{"compound": "RhSi deposited on Si (001), with segregated Li", "method": "r2SCAN with HSE06 band edges", "remark": "this method failed its lab check", "electron barrier [eV]": 0.65, "hole barrier [eV]": 0.47}
{"compound": "YB12 (100)/Sr2ZnN2 (001)", "method": "r2SCAN+rVV10", "remark": "this method failed a lab check: work of separation", "work of separation [J/m²]": 2.53}
{"compound": "junction between Al0.5In0.5Sb and MgTe0.75Se0.25, coherently strained to (110)-oriented Al0.5In0.5Sb", "method": "HSE06 + SOC", "remark": "this method failed a lab check: barrier for electrons", "electron barrier from the first layer into the second [eV]": 0.304}
{"compound": "monolayer α-In2Se3 (tetrahedral In down) contacted by TaN (110)", "method": "r2SCAN+rVV10", "remark": "the sheet didn't stay whole", "unrelaxed work of separation [J/m²]": 4.426, "spacing [Å]": 2.072, "work function of the contact [eV]": 4.307, "change of vacuum level on adding the sheet [eV]": 1.136}